Simulation summary

| compound | symmetry | case | method | remark | calculated E_gap [eV] | experimental value |
|---|---|---|---|---|---|---|
| Co7Rh3 (110) surface | Amm2 | 3.9 Å film | hybrid DFT (HSE06) | - | 0.00 | - |
| Mg2NiO4Zn | Cmmm | - | hybrid DFT (HSE06) | not the ground state | 3.66 | - |
| Ti8Cd2CuAg | Pmm2 | - | hybrid DFT (HSE06) | - | 0.00 | - |
| Mg2Rh2Si (100) surface | P4/mbm | 9.1 Å film | DFT (LDA) | - | 0.00 | - |
| CaCoGe2Ni | I-4m2 | - | PBEsol+DMFT | - | 0.00 | - |
| ordered AlP0.5Sb0.5 (110) surface | I-42d | 4.1 Å film | hybrid DFT (HSE06) | - | 2.51 | - |
| RhPd4 | C2/m | - | PBEsol+DMFT | - | 0.00 | - |
| Al3Co3Cu | Cm | - | DFT (PBEsol) | doubtful | 0.00 | - |
| C4Ta2WZr | - | (11-20) film, about 8 Å thick | hybrid DFT (HSE06) | - | 0.00 | - |
| antifluorite lithium oxide | - | - | hybrid DFT (HSE06) | - | 6.66 | band gap 8.0 eV (single crystal) |
| In4Si | P-1 | - | DFT (PBEsol) | - | 0.00 | - |
| CdMg2S5Zn2 (100) surface | I-4m2 | 3.9 Å film | HSEsol | - | 3.65 | - |